Simulation summary

According to GGA-PBEsol, the band of the antisymmetric deformation of SiH3 bonded to Si (2 modes per cell) at the reacting site after the step Si2H6(g) → Si2H5* + H* (at two bonded surface atoms (bare Ge and bare Ge)) on Si(110) surface with all other sites capped by H (1.3 nm² surface cell) (remark: not checked against measurements; the product may have lower forms; rough, from few k-points) has an infrared band strength per cell, summed over the two in-plane axes of 65 km/mol.
According to HSE06 hybrid DFT, yttrium and cerium co-doped monoclinic HfO$_2$ (P21/c) on 12.5% and 6.25% of cation sites respectively, with 3.12% of O sites vacant for charge compensation (unstressed, disorder represented by a single Hf$_{26}$Y$_4$Ce$_2$O$_{62}$ quasirandom cell) (remark: not checked against measurements) has a pseudocubic short-axis length of 5.204 Å, a median of the three pseudocubic lattice parameters of 5.209 Å and a longest pseudocubic lattice parameter of 5.367 Å.
At the r²SCAN+rVV10//rev-vdW-DF2 level, the reaction TaNI* + H* → TaN* + HI* on N-terminated ε-TaN(10-11) (remark: the same calculation in rev-vdW-DF2 missed its lab check; may include the slab's own magnetism; only an estimate, as no saddle converged) shows a barrier height from the separately adsorbed reactants of 2.68 eV.
According to ωB97M-V/SMD//B3LYP-D4, the aqueous cleavage of the Si-N bond of Si(NH2)2(OH)-NHSiH3 (a cluster model of silicon nitride) by H2SO4 (3 further explicit waters, etchant at 1 mol/L, its parts already together, associative path) (remark: this method missed its lab check) has an Int3 adduct free energy vs. free reactants (25 °C) of -86.6 kJ/mol, a Gibbs free energy of the fourth intermediate (adduct) relative to the separated reactants at 25 °C of -71.7 kJ/mol, a Gibbs energy of the fifth transition state relative to the separated reactants (Si-O forms, 25 °C) of -48.4 kJ/mol, a Gibbs free energy of the fifth intermediate (adduct) relative to the separated reactants at 25 °C of -103.5 kJ/mol, a TS6 Gibbs energy vs. free reactants (Si-N bond rupture, 25 °C) of -80.9 kJ/mol and a G(product complex) − G(separated reactants) at 25 °C of -112.5 kJ/mol.
At the r²SCAN+rVV10 level, an unsupported (0001) nanosheet of 2 cation layers taken from the wurtzite polymorph of GaN (P6_3mc) (2×2 supercell, 3 F⁻ adsorbed on the positive surface and as many H⁺ on the negative surface per 35 Å² cell) (remark: not checked against measurements; sensitive to the arrangement of H) shows a vacuum-level shift on going from the negatively to the positively polarised face of 2.93 eV.
At the PBEsol ΔSCF on r²SCAN+rVV10 geometries level, a C atom (in C6H15O3Si; bonded to 3 H and C; one of 3 alike) of reacted Si(OEt)4 (split into C6H15O3Si (on O) and C2H5O (on Si)) on dried non-crystalline SiO$_2$ with strained, surface-exposed Si and free OH at an areal density of 1.4 nm⁻² (coverage 0.69 × 10¹⁴ cm⁻²) (remark: not checked against measurements; one small patch, and a learned potential made the glass; the surface is metastable, as it has a lower form; other products may be lower) shows a core-level C 1s binding-energy shift (relative to C bonded to 3 H and C in gaseous Si(OEt)4) of 0.19 eV.
According to r²SCAN+rVV10, the reaction C3H9OSi* + H* → C3H10OSi at a full inhibitor layer of methoxytrimethylsilane (bound by SiMe3(OMe) + H* → SiC3H9* + CH4O; 2.5 per nm²) on amorphous HfO$_2$ film surface with an areal OH density of 6.7/nm² (surface cell area 1.19 nm²) (remark: one patch of a glass that a learned potential made) has a Bader partial charge on the reacting Hf atom in the transition-state structure of 2.73 e and a Bader partial charge on the reacting H atom in the transition-state structure of 0.64 e.
According to r2SCAN meta-GGA, charge-compensated Y/Ge co-doped polar orthorhombic Hf$_{0.5}$Zr$_{0.5}$O$_2$ (Pca2_1) with Y on 6.25% and Ge on 3.12% of cation sites and vacancies on 1.56% of O sites (stress-free, one Zr$_{15}$Hf$_{14}$Y$_2$GeO$_{63}$ SQS, monodomain, 1 = long axis, 3 = polarization direction with fluorite as the nonpolar reference) (remark: not checked against measurements; functionals disagree widely) has a d$_{33}$ of -0.7 pm/V and an effective piezoelectric coefficient d33,f of a clamped film along c of -2.30 pm/V.